crystal	space group	case	method	remark	result
ordered Ge0.75Si0.25O2	P3221	substitutional aluminum on the silicon site	DD-RSH-CAM	further charges may be stable	emission width at 300 K (electron capture at charge 0) 0.86 eV
Al2Ca2O5	Ima2	missing calcium atom	HSE06	-	emission width at 300 K (electron capture at charge -1) 0.73 eV
ThNI	P4/nmm	missing iodine atom	r²SCAN+rVV10 with HSE06 band edges	further charges may be stable	emission width at 300 K (hole capture at charge 0) 0.41 eV
Sr2SnO4	Cmce	interstitial O	r²SCAN with HSE06 band edges	further charges may be stable	emission width at 300 K (hole capture at charge -2) 0.63 eV
ordered Sr0.75Ca0.25O	Cmmm	missing oxygen atom, 4i Wyckoff site with reduced coordinates (0, 0.26, 0)	r²SCAN with HSE06 band edges	further charges may be stable	emission width at 300 K (electron capture at charge +2) 0.53 eV
GaSc3O6	R-3	missing oxygen atom, 18f site at (0.03, 0.21, 0.4)	r²SCAN with HSE06 band edges	further charges may be stable	emission width at 300 K (hole capture at charge +1) 0.65 eV
SrSnO3	Cmcm	Li on Sr's site	r²SCAN with HSE06 band edges	further charges may be stable	emission width at 300 K (electron capture at charge 0) 0.61 eV
ordered Mg0.75Hg0.25S	P-43m	missing magnesium atom	r²SCAN with HSE06 band edges	further charges may be stable	emission width at 300 K (electron capture at charge -1) 0.47 eV
Al2MgS4	R-3m	substitutional silicon on the aluminum site	r²SCAN+rVV10 with HSE06 band edges	-	emission width at 300 K (hole capture at charge -1) 0.56 eV
ZrP2O7	Pnnm	substitutional nitrogen on the oxygen site, Wyckoff site 2c, atomic coordinates 0, 0.5, 0	r²SCAN with HSE06 band edges	The perfect crystal gains by a distortion that a defect or a carrier set off in another calculation, so it is probably unstable at 0 K, and these numbers are for the undistorted form	emission width at 300 K (electron capture at charge 0) 0.90 eV
CaTe3O8	C2/c	substitutional chlorine on the oxygen site, 8f site at (0.1, 0.24, 0.12)	r²SCAN with HSE06 band edges	-	emission width at 300 K (hole capture at charge -1) 0.64 eV
BaGeOF4	Pbcm	substitutional potassium on the barium site	r²SCAN with HSE06 band edges	further charges may be stable	emission width at 300 K (electron capture at charge 0) 0.78 eV
Ga2S3	Imm2	gallium-on-sulfur antisite defect, Wyck. 4d, x/a = 0, y/b = 0.33, z/c = 0.24	r²SCAN with HSE06 band edges	further charges may be stable	emission width at 300 K (hole capture at charge 0) 0.41 eV
Ba2Li2SbAs	P-6m2	substitutional iron on the lithium site, crystallographic site 1d, x/a = 1/3, y/b = 2/3, z/c = 0.5	r²SCAN+rVV10 with HSE06 band edges	-	emission width at 300 K (electron capture at charge +1) 0.29 eV
BiTeO4	C2	Te vacancy, site 4c at 0.23 0.63 0.64	r²SCAN with HSE06 band edges	further charges may be stable	emission width at 300 K (hole capture at charge -2) 0.62 eV
Ga2ZnSiAs4	I-42m	substitutional phosphorus on the silicon site	r²SCAN with HSE06 band edges	-	emission width at 300 K (hole capture at charge 0) 0.23 eV
parawollastonite (CaSiO3)	P21/c	N on O's site, site 4e at 0.27 0.12 0.39	r²SCAN with HSE06 band edges	-	emission width at 300 K (electron capture at charge 0) 0.85 eV
α-Li3BO3	-	missing lithium atom, 4e Wyckoff site, (x, y, z) = (0.22, 0.02, 0.89)	r²SCAN with HSE06 band edges	further charges may be stable	emission width at 300 K (electron capture at charge 0) 0.88 eV
CuLaS2	P21/c	substitutional zirconium on the lanthanum site	r²SCAN with HSE06 band edges	further charges may be stable	emission width at 300 K (hole capture at charge 0) 0.26 eV
ZnS	P3m1	hydrogen in an interstitial position	r²SCAN with HSE06 band edges	-	emission width at 300 K (hole capture at charge -1) 0.48 eV
TiBaO3	Amm2	substitutional fluorine on the oxygen site, 4e Wyckoff site, (x, y, z) = (0.5, 0.24, 0.27)	HSE06	further charges may be stable; By its imaginary polar vibration the perfect crystal would distort at 0 K, and these numbers are for the undistorted form	emission width at 300 K (hole capture at charge 0) 0.60 eV
GeSi7	P-43m	Ge vacancy	r²SCAN with HSE06 band edges	-	emission width at 300 K (hole capture at charge -1) 0.21 eV
4H-SiC	-	substitutional gallium on the carbon site, 2b site (1/3, 2/3, 0.44)	HSE06	-	emission width at 300 K (hole capture at charge -1) 0.42 eV
Bi2S6O21	P-1	substitutional nitrogen on the oxygen site, 2i Wyckoff site with reduced coordinates (0.27, 0.72, 0.44)	r²SCAN+rVV10 with HSE06 band edges	-	emission width at 300 K (electron capture at charge 0) 0.90 eV